1. hexagonal Nd$_{2}$Zn$_{6}$Ge$_{3}$ [P$\bar{6}$2m]: r²SCAN real dielectric function ε$_{1}$(633 nm) 17, dielectric loss factor ε″ at 633 nm wavelength 40
2. La3TiBi5 [P63/mcm]: r2SCAN+rVV10 real dielectric function ε$_{1}$(633 nm) 4.4, dielectric loss factor ε″ at 633 nm wavelength 19
3. orthorhombic Sr$_{3}$Pd$_{2}$Au$_{9}$ [Immm]: r²SCAN real dielectric function ε$_{1}$(633 nm) -2.5, dielectric loss factor ε″ at 633 nm wavelength 12
4. orthorhombic Sc$_{3}$Rh$_{4}$Si$_{4}$ [Immm]: r²SCAN real dielectric function ε$_{1}$(633 nm) 2.9, dielectric loss factor ε″ at 633 nm wavelength 21